Calculated properties

Q: What does HSE06 give for Ru on Ti's site in rutile TiO2 (P42/mnm) (charge -1, spin 1/2, about D2h symmetry, nucleus: Ru with 6 O at 2.00 to 2.05 Å, part of the defect and with the most spin) (remark: transition-metal guests' couplings missed their lab check; the orbital term is left out, and may be large)?
A: The isotropic hyperfine coupling constant a_iso for ruthenium-101 is 74.8 MHz and the axial HFC constant b for Ru-101 (A_parallel = a + 2b) is 33.4 MHz.

Task: estimate the r²SCAN-D4/SMD//B3LYP-D4 result for the Si(OSiH₃)₃-OSiH₃ + 2 HF reaction (aqueous, Si-O cleavage, SiO₂ cluster model) (microsolvated by 3 additional H2O, c(preassociated etchant) = 1 mol/L, associative path) (remark: this method missed its lab check; in ωB97M-V/SMD it lies below a neighboring minimum, so is no barrier from that side).
Answer: G(TS2) − G(separated reactants) for H transfer at 25 °C 49.4 kJ/mol

Q: What does LAK ΔSCF on r²SCAN geometries give for an O atom (neighbours Ga at 1.82 Å (which has 4 O), Zn at 1.91 Å (4 O), In at 2.08 Å (4 O); 3.29 Å from the defect) at an O vacancy holding two H (charge 0; as two H on metals; the missing O was bonded to 4 Zn; nearest metals Zn at 1.8 Å, Zn at 2.1 Å, Zn at 2.4 Å, Zn at 2.8 Å and Ga at 3.4 Å) in amorphous indium gallium zinc oxide with an atomic ratio of In:Ga:Zn = 1:3:6 (remark: not checked against measurements; a learned potential made the glass)?
A: The O 1s core-level binding energy shift relative to the O average in the defect-free film is 0.48 eV.

Q: What does r2SCAN give for an In atom (with a share of the trapped electrons; neighbours O at 2.18, 2.18, 2.19 and 2.37 Å; nearest metal Ga at 2.68 Å; 1.85 Å from the defect) at an O vacancy holding one H (charge -1; as H on metal; the missing O was bonded to 1 In, 2 Ga and 1 Zn; nearest metals Ga at 1.8 Å, In at 1.9 Å, Ga at 2.3 Å, Zn at 2.3 Å and Ga at 3.5 Å) in amorphous indium gallium zinc oxide with an atomic ratio of In:Ga:Zn = 3:2:1 (remark: a learned potential made the glass; metals trap two of the electrons, and in HSE06 such forms are almost never as stable as charge +1)?
A: The sphere-projected s population difference for the same atom (defective minus defect-free) is 0.13.

Q: What does r²SCAN+SOC + Boltzmann transport give for InPd₂ (Pnma, orthorhombic) (remark: the same calculation in r2SCAN missed its lab check)?
A: The electron mean free path λ along a at 295 K, from the ρλ product and the phonon-limited resistivity is 9.23 nm, the electron mean free path in the b direction at 295 K, as the ρλ product over the electron-phonon resistivity is 10.8 nm, the electron mean free path in the c direction at 295 K, as the ρλ product over the electron-phonon resistivity is 13.5 nm, the current-weighted average electronic mean free path in the a direction at 295 K is 11.0 nm, the b-axis electron mean free path at 295 K (current-weighted average) is 12.3 nm and the current-weighted electron MFP along c at 295 K is 15.5 nm.

Task: estimate the r²SCAN+rVV10 result for the band of the Si-O stretch of OH bonded to Si (mixed with the motion of the slab's own bonds; the 3rd highest in wavenumber of 3 such; one mode per cell) at the reacting site after the step O-H* + HfCl4 → O-HfCl3* + HCl on α-quartz SiO₂(101̄0) slab with vicinal silanols at 7.6 per nm² (1.3 nm² surface cell) (remark: such values missed their lab check in r2SCAN+rVV10; the product may have lower forms).
Answer: harmonic wavenumber 873 1/cm and harmonic wavenumber ν̃ of the deuterated analogue (D instead of H) 884 1/cm

Task: estimate the r2SCAN result for an O vacancy near the amorphous SiO₂/β-Ga₂O₃(2̄01) interface (1.7 Å into the β-Ga2O3 from interface 1, total charge +2, reaction: H in the O vacancy + H on a nearby anion → the vacancy + H2) (remark: one path at one site in one model; the reactants have a lower arrangement; not checked against measurements).
Answer: energy barrier from the initial state to the transition state 1.07 eV and E_FS − E_IS 0.44 eV

Q: What does RPBE give for S diffusing along the (101̄2)[12̄10] STGB of hcp Ru (remark: the same calculation in r2SCAN missed its lab check)?
A: The energy of the segregated solute minus that at its most stable site in bulk Ru is -1.32 eV.

Q: What does r²SCAN+rVV10 give for the reaction AlCl3(PEt3)2* + 3 H* (on O) → Al vacancy holding 3 H + AlCl3(PEt3)2(g) at a top Al atom (originally bonded to 3 O) on adsorbate-free α-Al₂O₃(0001) (1.37 nm² supercell) (remark: not checked against measurements; a state may be metastable; crowded by its periodic images)?
A: The etch product desorption energy is 2.76 eV.

Task: estimate the r²SCAN ΔSCF result for a Ti atom (bonded to 6 N at 2.08 to 2.22 Å; bonded to the added N; in the electrode's outer plane) at interstitial N (2.2 Å into the amorphous HfO2 from the electrode's outer plane) in a stack of TiN(001)/amorphous HfO₂/TiN(001) (remark: atoms' shifts narrowly missed their lab check; one small model of the interface; the stack has a lower, rebuilt form; includes a wider rearrangement of the stack).
Answer: Ti 2p BE shift vs. the same atom without the defect 0.25 eV

Q: What does r2SCAN give for an antimony vacancy complexed with a beryllium-on-gallium substitution in zinc-blende gallium antimonide (charge 0, Cs symmetry, atom: the defect's Be, with 3 Sb as neighbours)?
A: The on-site force constant along the stiffest axis (all other atoms fixed) is 8.34 eV/Å², the on-site force constant along the intermediate principal axis (all other atoms fixed) is 8.31 eV/Å² and the self-force constant along the softest principal axis with the rest of the lattice frozen is 2.09 eV/Å².

Task: estimate the r2SCAN result for the Ni-doped Σ3(110) twist grain boundary in bcc molybdenum (most favorable segregation site, 1 solute per 0.84 nm²).
Answer: nearest Mo neighbour distance from the Ni solute 2.65 angstrom, Ni solute charge from Bader analysis -0.51 e and atomic volume of the Ni solute (Voronoi) 15.4 Å³

Task: estimate the r²SCAN+rVV10 result for a lone Co adatom on stepped Pd(111) at the B step (triangular microfacet) (remark: this method missed its lab check on metal adatoms; the adatom is metastable, as it's lower once it enters or rearranges the surface; the slab's magnetism may be an artefact).
Answer: adsorption energy at the step foot, relative to the free atom (negative = bound) -4.522 eV

Task: estimate the HSE06 on r²SCAN geometries result for interstitial N atom at the C-type core of the Frank partial of vacancy character in silicon carbide (SiC) (P6₃mc, hexagonal) (4H, 1/4[0001] Burgers vector, ⟨11-20⟩ line, (0001) fault, lowest core configuration found, one defect per 12.3 Å of dislocation line) (remark: not checked against measurements).
Answer: +1/0 charge-state transition energy in the bulk crystal, away from the dislocation, referenced to the bulk valence band edge 0.92 eV and 0/-1 charge-state transition energy in the bulk crystal, away from the dislocation, referenced to the bulk valence band edge 2.03 eV

Task: estimate the rev-vdW-DF2 result for the reaction SiH2Cl2* → SiH2Cl* + Cl* on Si-terminated C54-TiSi2(111) precovered with 10.3 CH3 per nm² (1.36 nm² cell) (remark: the layer has a lower arrangement that the search missed; the surface itself rearranges; the layer rearranges into a lower form than its reference; may include a further rebuilding of the surface; the barrier may be too low, as DFT didn't follow the whole path).
Answer: length of the breaking Cl-Si bond in the transition state 2.75 angstrom, ν‡ (magnitude of the imaginary frequency, fixed slab) 140 1/cm and net Bader charge of the adsorbate at the transition state -0.69 e

Task: estimate the rev-vdW-DF2 result for an ordered monolayer of the amine C6H7N (R-NH2 → RNH2*, R = phenyl) on uncovered β-Mo₂N (001) surface (areal density 3.69 nm⁻², 2-molecule supercell) (remark: r2SCAN+rVV10's magnetism here may be an artefact; a ring has leant over, and binds through its carbons).
Answer: average number of molecule–surface bonds 4 per molecule, bond length ⟨r(N_mol–Mo_surf)⟩ 2.25 angstrom and bond length ⟨r(C_mol–Mo_surf)⟩ 2.38 angstrom